First-principles data

F4 K2 Pt1 in P4/mmm | G0W0@HSE06 | minimum direct G0W0 band gap (HSE06 starting point) 6.08 eV | difference between the lowest direct and fundamental band gaps (E_dir − E_g) from G₀W₀ on top of HSE06 0.20 eV
As1 Cs2 O5 V1 in Pma2 | G0W0@HSE06 | minimum direct G0W0 band gap (HSE06 starting point) 4.49 eV | difference between the lowest direct and fundamental band gaps (E_dir − E_g) from G₀W₀ on top of HSE06 0.00 eV